Simulation summary

With DFT (LDA), we obtain for CdSnTe2 (P4/mmm, No. 123) (fixed PbSnTe2 cell) an electronic density of states near the Fermi level (within about 0.2 eV) of 0.288 states/eV per atom and an average Fermi velocity of 5.283 10⁵ m/s. Calculations on La6Co2Pt (P-31m, No. 162) with DFT (LDA) yield an electronic density of states near the Fermi level (within about 0.2 eV) of 1.040 states/eV per atom.